Calculated properties

DFT-r2SCAN gives Y4Zr3O12 (space group P1) an average net Bader charge per Y atom of 2.23 e, an average net Bader charge per Zr atom of 2.67 e and an average net Bader charge per O atom of -1.41 e.
DFT-r2SCAN gives Ni2Pt3Cu4 (space group C2/m) an average net Bader charge per Ni atom of 0.29 e, an average net Bader charge per Pt atom of -0.56 e and an average net Bader charge per Cu atom of 0.27 e.
DFT-r2SCAN gives LiGdNiPb (space group F-43m) an average net Bader charge per Li atom of 0.84 e, an average net Bader charge per Gd atom of 1.26 e, an average net Bader charge per Ni atom of -0.90 e and an average net Bader charge per Pb atom of -1.19 e.
DFT-r2SCAN predicts that Pd5PbP (space group P4/mmm) has an average net Bader charge per Pd atom of -0.13 e, an average net Bader charge per Pb atom of 0.59 e and an average net Bader charge per P atom of 0.04 e.
DFT-r2SCAN gives cubic antiperovskite Ni3ZnN an average net Bader charge per Ni atom of 0.32 e, an average net Bader charge per Zn atom of 0.28 e and an average net Bader charge per N atom of -1.24 e.
r2SCAN+rVV10 gives Cs2U3S8 (space group C2/m) an average net Bader charge per Cs atom of 0.85 e, an average net Bader charge per U atom of 2.17 e and an average net Bader charge per S atom of -1.02 e.
DFT-r2SCAN gives Ni12Pt3Al (space group P4/mmm) an average net Bader charge per Ni atom of 0.00 e, an average net Bader charge per Pt atom of -0.69 e and an average net Bader charge per Al atom of 2.01 e.
r2SCAN+rVV10 gives C5H8N2 (space group P21/c) an average net Bader charge per C atom of 0.41 e, an average net Bader charge per H atom of 0.07 e and an average net Bader charge per N atom of -1.30 e.
r2SCAN+U gives Ca3FeAlZr2SiO12 (space group I-42d) an average net Bader charge per Ca atom of 1.62 e, an average net Bader charge per Fe atom of 1.82 e, an average net Bader charge per Al atom of 2.56 e, an average net Bader charge per Zr atom of 2.69 e, an average net Bader charge per Si atom of 3.31 e and an average net Bader charge per O atom of -1.49 e.
DFT-r2SCAN predicts that Zr2VRh5 (space group Pbam) has an average net Bader charge per Zr atom of 1.72 e, an average net Bader charge per V atom of 1.20 e and an average net Bader charge per Rh atom of -0.93 e.
r2SCAN+rVV10 gives Ca3BiSb (space group Pmmn) an average net Bader charge per Ca atom of 1.39 e, an average net Bader charge per Bi atom of -2.06 e and an average net Bader charge per Sb atom of -2.10 e.
DFT-r2SCAN predicts that La2Ni5Cu12 (space group R-3m) has an average net Bader charge per La atom of 1.51 e, an average net Bader charge per Ni atom of -0.18 e and an average net Bader charge per Cu atom of -0.18 e.